Calculations on GaZn3Lu [I4mm] (NM calculation) with DFT (r2SCAN) yield an energy of formation of -0.38 eV/atom.